Calculated properties

## Os (P63/mmc, no. 194), Si diffusing by the vacancy mechanism, substituting for Os, as a complex with a vacant Os site
optB86b-vdW on r²SCAN geometries results
remark: the same calculation in r2SCAN missed its lab check on differences between solutes
activation energy of diffusion with equilibrium vacancies: 5.29 eV
activation energy of diffusion at a fixed vacancy concentration: 1.98 eV

## Ga(NMe2)3 adsorbed on hydroxylated α-Al2O3(0001), with 15.3 bridging OH per nm², adsorbed without dissociation, 0.73/nm²
rev-vdW-DF2//r²SCAN+rVV10 results
remark: not checked against measurements; counts from the monomer, though the vapour can be largely dimers
adsorption energy (negative if bound): -1.42 eV